{"compound": "In7P6As", "space_group": "R3m", "method": "r²SCAN", "hole mass (harmonic mean over directions) [m_e]": 0.181}
{"compound": "AlInO3", "space_group": "P21/m", "method": "r²SCAN", "remark": "doubtful", "hole mass (harmonic mean over directions) [m_e]": 1.660}
{"compound": "RhNaRb2F6", "space_group": "Fm-3m", "method": "PBEsol", "remark": "doubtful", "hole mass (harmonic mean over directions) [m_e]": 6.823}
{"compound": "Cu2ScLaO2Te2", "space_group": "P4mm", "method": "TASK", "hole mass (harmonic mean over directions) [m_e]": 0.472}
{"compound": "ScRbS2O8", "space_group": "P-3m1", "method": "TASK", "remark": "doubtful", "hole mass (harmonic mean over directions) [m_e]": 3.477}
{"compound": "ZnBr3", "space_group": "C2", "method": "GAM", "hole mass (harmonic mean over directions) [m_e]": 2.225, "shear modulus (Hill average) [GPa]": 4.43, "Young's modulus (Hill average) [GPa]": 11.18, "Poisson's ratio (Hill average)": 0.260, "longitudinal speed of sound in a polycrystal [km/s]": 1.955}
{"compound": "CdGe3I8", "space_group": "R-3m", "method": "TPSS", "hole mass (harmonic mean over directions) [m_e]": 1.098}
{"compound": "Zn2CdMgTeS3", "space_group": "Cm", "method": "optPBE-vdW", "hole mass (harmonic mean over directions) [m_e]": 0.310, "energy of mixing from MgCdZn2S4 and MgCdZn2Te4 in the Cm structure [meV/atom]": 37.70}